Simulation summary

Q: What does PET-MAD (a learned potential, grain ang: 20, relaxed ang: 15) give for a Σ9(114) grain boundary in Cu, second form?
A: The GB energy is 0.729 J/m2 and the grain boundary excess volume is 0.255 Å.

Task: estimate the r2SCAN (on a learned potential's structure, mesh ang: 45) result for a Σ = 7 (123) boundary in molybdenum.
Answer: GB energy 2.094 J/m2